DFT results

crystal; symmetry; case; functional; remark; result
NbMo₂ intermetallic; P3̄m1; Ta_Nb center, with 16.7% tantalum; r2SCAN; -; "cell length a 4.511 Å; cell parameter along the c axis 2.784 Å; average distance from the impurity site to the 8 nearest atoms 2.777 Å; per-atom volume change ΔV/V0 0.108 %"
Si2CGe; P3m1; neutral Si-on-Ge antisite (site 1 of 2), 32-atom cell, from the pure elements; LDA; doubtful: it includes the strain energy of another functional's geometry; formation energy -0.3 eV
Ga₂AsBr; Pmn2₁; -; MACE-MPA-0 (machine-learned potential); doubtful: it relaxed to a cell whose proportions differ from the given one's by over 8%; V/N 31 A^3/atom
Pb₂Ti₂O₅S; Amm2; -; PBE; -; ΔEf -2.1 eV/atom